When MgZn4Te5 (space group I-4) is calculated with DFT (PBEsol) (remark: without LO-TO splitting), the ω_max(Γ) is 252 cm-1.
When TiFeB2 (space group Amm2) is calculated with PBEsol+SOC, the net magnetic moment μ is 0.44 μB per atom.